{"compound": "Si(111), with one CH3 on each top Si atom", "system": "recoil ejection of CH3 from the surface, kick along the outward normal to the group CH3 as a whole, which has 1 C-Si bond to the surface and whose C lies 0.40 Å below the highest atom, 1.15 nm² cell at 0 K, one trajectory after a recoil of 3.687 eV", "method": "r²SCAN molecular dynamics", "height gain of the CH3 after 8.21 fs [Å]": 0.530, "height gain of the CH3 after 18.71 fs [Å]": 1.05, "height gain of the CH3 after 32.21 fs [Å]": 1.52, "height gain of the CH3 after 51.71 fs [Å]": 2.02, "height gain of the CH3 after 77.21 fs [Å]": 2.51}